DFT results

compound & case & theory & remark & Hf 4f7/2 XPS peak position on a binding-energy scale zeroed at the adsorbate-free surface's vacuum level and calibrated with one measured line [eV] \\
\hline
OH-terminated amorphous HfO2 (6.7 OH nm⁻²) & surface Hf atom (bonded to 7 O; 2.6 Å below the adsorbate-free surface's top heavy atom) beside intact adsorbed Zr(NMe2)4, coverage 0.84 per nm² & HSE06 ΔSCF on r²SCAN+rVV10 geometries & its lab check passed, but had no case like this; one small patch, and a learned potential made the glass; its calibration, in a metal, may not carry over; at best metastable, as a reacted form is lower; a bond of the surface opens; less sure for a transition metal in a compound & 21.13 \\
α-cristobalite SiO2(101) slab with single (Q3) silanols at a coverage of 4.9 nm⁻² & Hf atom (in C10H11HfO; bonded to O and 10 C, and to O of the surface) of the adsorbed product of the step O-Hf(C5H5)2Cl* + H2O → O-Hf(C5H5)2(OH)* + HCl (earlier: HfCp2Cl2 binds at O-H and loses Cl as HCl), coverage 0.61 per nm² & r²SCAN ΔSCF on r²SCAN+rVV10 geometries & its lab check passed, but had no case like this; its calibration, in a metal, may not carry over; the product may have lower forms; less sure for a transition metal in a compound & 21.97 \\
Si3N4(0001) (β phase, NH2: 6.0 nm⁻², NH: 6.0 nm⁻²) & Hf atom (in C2H11AlHfN3; bonded to 3 N, and to 4 N of the surface) of the adsorbed product of the step Hf-N-H* + AlMe3 → Hf-N-AlMe2* + CH4 (earlier: HfCl4 binds at N-H and loses Cl as HCl, then NH3 replaces the grafted group's Cl with NH2, releasing HCl (three times)), coverage 0.67 per nm² & r²SCAN ΔSCF on r²SCAN+rVV10 geometries & its lab check passed, but had no case like this; its calibration, in a metal, may not carry over; the product may have lower forms; less sure for a transition metal in a compound & 19.12 \\